Calculated properties

* Pt6RhCo3La2 (space group No. 12): SevenNet-0 (machine-learned potential) (remark: not the ground state) formation energy from the elements -0.54 eV per atom
* ZnPd7As2Te2 (space group No. 139), point defect V_Pd^0 (6-fold site), 24-atom cell, μi = μi(pure element): PET-OMat-S (machine-learned potential) ΔEf 1.54 eV
* arsenic (As) (space group No. 164): HSE06+D3(BJ) computed electronic gap between occupied and empty levels 0.000 eV
* In2Au2Ni3 (space group No. 166), (0001) surface plane, 6.7 Å slab: HSEsol work function Φ 4.61 eV
* Mo3Ge4Si2 (space group C2/m), neutral Ge vacancy (next to 3 Ge, 5 Mo and 2 Si), 27-atom cell, from the pure elements: GGA-PBEsol ΔEf 2.35 eV
* BiCuPd14 (space group No. 38): r²SCAN+SOC density of electronic states g(E) within roughly 0.4 eV on either side of the Fermi level 1.273 states/eV per atom
* PtZrS3Se (space group No. 156), point defect Cl_S (site 3 of 3), substitution level 1/12: HSE06+D3(BJ) (remark: doubtful: it includes the strain energy of another functional's geometry) substitution energy 0.06 eV
* CoRu5 (space group No. 164): LDA density of electronic states g(E) within roughly 0.4 eV on either side of the Fermi level 0.962 states/eV per atom, spin polarization P close to the Fermi level -2.55 %, maximum local spin moment 0.954 μ_B
* In3PdIr2Mg3 (space group No. 189), (10-10) surface plane, 13.3 Å slab: r²SCAN work function Φ 4.13 eV
* AuMnSe4 (space group No. 10), point defect Br_Se (next to 2 Au and 1 Mn), with 6.25% bromine: optB88-vdW density of electronic states g(E) within roughly 0.4 eV on either side of the Fermi level 0.430 states/eV per atom, spin polarization P close to the Fermi level -43.52 %, net μ_spin per cell 7.343 μ_B, maximum local spin moment 2.194 μ_B
* SnRe3S4Te4 (space group No. 160), point defect Se_Te (next to 2 Re and 1 Sn), substitution level 1/16: HSE density of electronic states g(E) within roughly 0.4 eV on either side of the Fermi level 0.322 states/eV per atom
* MnSc3S6 (space group No. 146), point defect La_Sc (site 1 of 3), substitution level 1/9: r²SCAN a-axis lattice constant 6.450 Å, c-axis length 17.31 Å, ⟨dNN⟩ (dopant site, 6-fold coordination) 2.891 Å, relative change in volume per atom 2.099 %
* AlTa2C MAX phase, point defect Ti_Ta, substitution level 1/16: r²SCAN+SOC density of electronic states g(E) within roughly 0.4 eV on either side of the Fermi level 0.285 states/eV per atom
* copper(III) fluoride (CuF3) (space group No. 167), point defect Cd_Cu, substitution level 1/8: r²SCAN a-axis lattice constant 4.977 Å, c-axis length 13.41 Å, ⟨dNN⟩ (dopant site, 6-fold coordination) 2.159 Å, relative change in volume per atom 1.746 %
* TiV2O5 (space group No. 63), (001) surface plane, 4.9 Å slab: r²SCAN+D3(BJ)-ATM E_vac − E_CBM 3.42 eV
* In7Pd2Sc (space group No. 139), (100) surface plane, 6.8 Å slab: LDA work function Φ 4.27 eV